TiTaGe [P31m], Nb substituting for Ti, 1 in 9
functional: DFT-r2SCAN
density of electronic states g(E) within roughly 0.4 eV on either side of the Fermi level: 0.766 states/eV per atom

Cd2HgO3 [Imm2], (010) surface, 21.7 Å film
functional: DFT-r2SCAN
remark: doubtful: the gap is so narrow that the bands may be crossed or inverted
calculated E<sub>g</sub>^dir: 0.085 eV

ZnReF<sub>6</sub> [R-3, rhombohedral], point defect Cd<sub>Zn</sub>, 1 in 4
functional: DFT-HSE06
remark: doubtful: it includes the strain energy of another functional's geometry
ΔE<sub>sub</sub>: 0.6 eV

Hf<sub>2</sub>Nb<sub>3</sub>C<sub>2</sub>N<sub>3</sub>(100) surface [C2/m, monoclinic], 9.2 Å film
functional: DFT-PBEsol
surface energy per unit area: 3.9 J m-2

CaMg<sub>2</sub>Cu<sub>2</sub>(100) surface [I4/mmm, tetragonal], 6.2 Å film
functional: r²SCAN+D3(BJ)-ATM
surface energy per unit area: 1.0 J m-2

LaRuZn [P-62m], (10-10) surface, 6.0 Å film
functional: DFT-r2SCAN
surface energy per unit area: 1.1 J m-2

Ti<sub>2</sub>Pt<sub>3</sub>S<sub>5</sub>Se<sub>5</sub> [P1, triclinic], point defect Ta<sub>Ti</sub> (next to 3 S and 3 Se), 1 in 4
functional: HSE06+D3(BJ)
calculated largest spacing between adjacent energy levels near the Fermi level: 0.585 eV
calculated energy of the lowest unoccupied state relative to the highest occupied state: 0.000 eV

Hf<sub>3</sub>Pd<sub>2</sub>Al<sub>7</sub> [C2/m, monoclinic], point defect Pd<sub>Hf</sub><sup>0</sup> (20-fold site), 36-atom cell, from the pure elements
functional: DFT-PBEsol
remark: doubtful: it relaxed to a cell whose proportions differ from the given one's by over 8%
energy of formation: 1.9 eV

Au<sub>3</sub>Ag<sub>7</sub>In<sub>2</sub> [P2/m, monoclinic], point defect Cd<sub>In</sub>, 1 in 4
functional: DFT-PBEsol
ΔE<sub>sub</sub>: 0.2 eV

Be<sub>2</sub>SeTe [I-42d, tetragonal]
functional: DFT-PBEsol
direction-averaged hole mass m<sub>h</sub> (harmonic mean): 0.392 m_e
median optical excitation energy: 5.592 eV

Lu<sub>2</sub>ZrO<sub>5</sub>, (001)-cut slab, about 11 Å thick (on the ordered crystal's own axes), with Y for the outermost Lu
functional: DFT-HSE06
VBM depth below vacuum: 5.4 eV

Pd<sub>3</sub>V<sub>2</sub>S<sub>8</sub>, 2D form
functional: DFT-HSE06
calculated largest spacing between adjacent energy levels near the Fermi level: 2.766 eV
calculated energy of the lowest unoccupied state relative to the highest occupied state: 2.766 eV